[TASK on r2SCAN geometries] substitutionally Nb-doped MgZnO2 (Pmc21), Nb_Zn on 3.12% of the Zn sites, 6.6×10²⁰ cm⁻³, ordered alloy, periodically repeated neutral dopants, lattice constants fixed at the undoped r2SCAN values, no SOC (remark: not checked against measurements): mean energy of the majority-spin Nb d level in the conduction band above the valence band edge = 5.46 eV, bottom of the Nb d level in the majority-spin channel of the conduction band, relative to the valence band maximum = 5.23 eV, top of the spin-majority Nb d-derived band in the CB, measured from the VBM = 6.17 eV, majority-channel occupation of the conduction-band Nb d level = 0.0 %, Nb site-projected fraction of the majority-channel Nb d-like CB states = 61 %